Calculated properties

the reaction RuF* → Ru* + F* on Ru(0001) precovered with 23.6 B per nm², 1.02 nm² cell by r2SCAN+rVV10//rev-vdW-DF2 (remark: this method puts whole depositions too far uphill; the surface itself rearranges; the layer rearranges into a lower form than its reference; the layer has a lower arrangement that the search missed; the search may have missed a lower arrangement of the layer) -> reaction energy E_rxn, non-interacting separate adsorbates -0.58 eV